{"formula": "thortveitite-type Sc2Ge2O7", "sg": "C2/m", "xc": "EV93", "calculated band gap Eg [eV]": 4.66}
{"formula": "ordered HgSe0.4Te0.6", "sg": "R3m, no. 160", "case": "uniaxial strain ε = +1.5% along [1-100]", "xc": "GGA-PBEsol", "calculated band gap Eg [eV]": 0.00}
{"formula": "YPd7", "sg": "Fm-3m, no. 225", "xc": "GGA-PBEsol", "calculated band gap Eg [eV]": 0.00}
{"formula": "In4GaAsSb4", "sg": "Imm2, no. 44", "case": "-1.2% biaxial strain parallel to (001)", "xc": "r²SCAN", "calculated band gap Eg [eV]": 0.00}
{"formula": "Mg2La2Pd", "sg": "I4/mmm, no. 139", "case": "in the Mg2Sc2Pd lattice", "xc": "HISS", "calculated band gap Eg [eV]": 0.00}
{"formula": "IrPdO4", "sg": "Cmmm, no. 65", "xc": "M06-SX", "calculated band gap Eg [eV]": 0.00}
{"formula": "AuAlS2", "sg": "I-42d", "xc": "DD-r²SCANH", "calculated band gap Eg [eV]": 2.18}
{"formula": "SnCN2", "sg": "P6_3/mmc, no. 194", "xc": "HSE", "remark": "doubtful", "calculated band gap Eg [eV]": 0.45}
{"formula": "HfSn2SiO8", "sg": "Cmm2, no. 35", "xc": "GGA-PBEsol", "calculated band gap Eg [eV]": 1.98}
{"formula": "RbIrS2", "sg": "R-3m", "case": "on the lattice of KIrS2", "xc": "LDA+SOC", "calculated band gap Eg [eV]": 1.09}
{"formula": "Ni2AgAl3", "sg": "P2/m", "xc": "PBEsol+DMFT", "calculated band gap Eg [eV]": 0.00}
{"formula": "BaPbSO6", "sg": "P312, no. 149", "xc": "GLLB-SC", "calculated band gap Eg [eV]": 3.26}
{"formula": "Ag2Ga2SSe3", "sg": "C2, no. 5", "xc": "HSE", "calculated band gap Eg [eV]": 1.59}
{"formula": "CdZnTe2", "sg": "Pmm2", "case": "+2% biaxial strain in the (001) plane", "xc": "evGW@r²SCAN", "calculated band gap Eg [eV]": 1.81}
{"formula": "ZrVB4", "sg": "Immm, no. 71", "case": "in the TaVB4 lattice", "xc": "HISS", "calculated band gap Eg [eV]": 0.00}
{"formula": "Ga3Al2BAs6", "sg": "P3m1, no. 156", "case": "+1.6% biaxial strain parallel to (0001)", "xc": "HSE", "calculated band gap Eg [eV]": 0.58}